With PET-OMat-S (machine-learned potential), we obtain for hexagonal Mo3Co2Ni (P-6m2) a volume per atom of 13.3 Å^3/atom.
With DFT (PBEsol), we obtain for Pb2GeCdTe4 (Cmmm) a volume per atom of 30.1 Å^3/atom.
With MS0, we obtain for Ru5Pt2Si2Ge2 (P3m1) a volume per atom of 14.5 Å^3/atom.
With r2SCAN+rVV10, we obtain for monoclinic NbSn3S2Se6 (P2/m) a volume per atom of 25.0 Å^3/atom.
Calculations on hexagonal V2SiP2S2 (P-6m2) with DFT (PBEsol) yield a volume per atom of 16.0 Å^3/atom.
With rev-vdW-DF2, we obtain for Sn3Zr2SSe9 (P3m1) (-1.5% uniaxial strain along [11-20]) a volume per atom of 25.3 Å^3/atom.
Calculations on RuNi2AlC (P4/mmm) with DFT-LDA yield a volume per atom of 10.8 Å^3/atom.
Calculations on monoclinic FeCo3Si2 (Cm) (ordering with Cm symmetry, 53% of pairs unlike) with DFT (PBEsol) yield a volume per atom of 10.4 Å^3/atom.
Calculations on MgZn4Se2Te3 (R3m) (+1% uniaxial strain along [11-20]) with r2SCAN meta-GGA yield a volume per atom of 27.2 Å^3/atom.
Calculations on hexagonal Pd5Ni (P-62m) with MACE-MPA-0 (machine-learned potential) yield a volume per atom of 14.9 Å^3/atom.
With DFT (PBEsol), we obtain for InGaSbAs (Cm) a volume per atom of 28.4 Å^3/atom.
With PET-OMat-S (machine-learned potential), we obtain for cubic Sr2TiNbO6 (Fm-3m) a volume per atom of 13.0 Å^3/atom.
Calculations on orthorhombic Mg3ZnO4 (Pmmm) with DFT-LDA yield a volume per atom of 9.2 Å^3/atom.
With HSE06+D3, we obtain for C4H12Br4FeP (F-43m) (at 1.5 GPa) a volume per atom of 13.7 Å^3/atom.
Calculations on Ag3Cu3Ga2 (Pmmm) with r2SCAN+SOC yield a volume per atom of 14.6 Å^3/atom.
With MACE-MPA-0 (machine-learned potential), we obtain for orthorhombic BaLa2O4 (Cmcm) a volume per atom of 18.6 Å^3/atom.